Computed values

MoCo2Al (Fm-3m), neutral Co-on-Mo antisite, 32-atom cell; LDA (VWN); density of states within about 0.4 eV of the Fermi level: 1.143 states/eV per atom; spin polarisation near the Fermi level: -16.45 %; net spin moment of the cell: 18.77 μB; largest spin moment on one atom: 1.522 μB
Mn-Ru-Co compound Mn4RuCo3 (Pmmm); r2SCAN+rVV10; density of states within about 0.4 eV of the Fermi level: 0.792 states/eV per atom; spin polarisation near the Fermi level: 64.32 %; largest spin moment on one atom: 3.124 μB
face-centered cubic Rh, neutral helium in an interstitial position, 27-atom cell; DFT-r2SCAN; density of states within about 0.4 eV of the Fermi level: 1.334 states/eV per atom
In4P2AsSb (Pmm2), Bi substituting for P (site 3 of 3), 1 in 8; DFT-HSE06 (remark: doubtful: it includes the strain energy of another functional's geometry); substitution energy: 0.6 eV
lead mercury telluride Pb5HgTe6 (C2/m), bromine-on-tellurium substitution (site 1 of 2), 1 in 24; DFT-r2SCAN (remark: doubtful); substitution energy: -1.1 eV
ordered AlP0.4As0.6 (C2); r2SCAN+D4 (remark: doubtful); electron effective mass: 0.32 electron masses
Y-Co-Zn compound YCo2Zn (R3m), (11-20) slab, 4.0 Å film; DFT-HSE06; magnetic moment: 0.7 μB per atom
Pt-Au compound PtAu (P4/nmm); DFT-HSE06; density of states within about 0.2 eV of the Fermi level: 0.537 states/eV per atom; mean Fermi velocity: 6.571 10⁵ m/s
NaCl-type SnAs; PET-OMat-S (machine-learned potential); volume: 24 Å³ per atom
BiGaTeO6 (P312); DFT-HSE06; electron effective mass: 0.46 electron masses
sodium titanium oxide Na2TiO3, (001) film, about 8 Å thick; DFT-HSE06; ionization energy: 6.0 eV
Co-Ni compound Co4Ni3 (P63/m), neutral nickel on the cobalt site (next to 7 Co and 5 Ni), 28-atom cell; SOGGA; density of states within about 0.4 eV of the Fermi level: 1.091 states/eV per atom; spin polarisation near the Fermi level: -67.08 %; net spin moment of the cell: 33.34 μB; largest spin moment on one atom: 1.683 μB